clean alpha-Al$_2$O$_3$ (0001), ordered monolayer of the phosphonic acid C11H25O3P (R-PO(OH)2 → RPO3H* + H*, R = undecyl, H* on a surface anion), 2.56 molecules per nm², 1 per cell | optB88-vdW on rev-vdW-DF2 geometries (remark: this kind of calculation missed its lab check; such changes were mostly too negative; protons moved, so the layer isn't quite the equation's product; includes a rearrangement of the surface) | change in work function after coating, taken as the vacuum-level step with band bending neglected -0.36 eV
bare monoclinic HfO2(001), ordered monolayer of the amine C10H6F17N (R-NH2 → RNH2*, R = 1H,1H,2H,2H-perfluorodecyl), 1.9 molecules per nm², 1 per cell | r2SCAN+rVV10 on rev-vdW-DF2 geometries (remark: this kind of calculation missed its lab check; such changes were mostly too negative) | change in work function after coating, taken as the vacuum-level step with band bending neglected -0.65 eV
bare rutile TiO2(110), ordered monolayer of the thiol C8H18S (R-SH → RS* + H*, R = octyl, H* on a surface anion), 3.49 molecules per nm², 2 per cell | rev-vdW-DF2 (remark: this kind of calculation missed its lab check; sensitive to the slab's thickness; such changes were mostly too negative; protons moved, so the layer isn't quite the equation's product) | change in work function after coating, taken as the vacuum-level step with band bending neglected -1.18 eV
bare W(110) surface, ordered monolayer of the alkyne C8H6 (R-C≡CH → RCC* + ½ H2, R = phenyl), 4.04 molecules per nm², 2 per cell | BEEF-vdW on rev-vdW-DF2 geometries (remark: this kind of calculation missed its lab check; such changes were mostly too negative) | overlayer-induced change in work function ΔW -0.95 eV